DFT results

SnGeIn₄Se₈ (#160), neutral antisite In on the Se sublattice (next to 1 Ge and 3 In), supercell size: 28 atoms, reference: pure elements / HSE06 (remark: doubtful: it includes the strain energy of another functional's geometry) / formation energy 1.3 eV
MgTl2SnS4 (I-42m), neutral S interstitial, 32-atom cell, from the pure elements / LDA (remark: doubtful: it includes the strain energy of another functional's geometry) / formation energy 0.3 eV
Y₆BiAs₂S₃ (#2), neutral antisite As on the S sublattice (site 1 of 2), supercell size: 36 atoms, reference: pure elements / r2SCAN / formation energy 0.8 eV
Y2AgGa9 (P4/mmm), neutral Ag-on-Y antisite, 24-atom cell, from the pure elements / HSE06 (remark: doubtful: it includes the strain energy of another functional's geometry) / formation energy 2.8 eV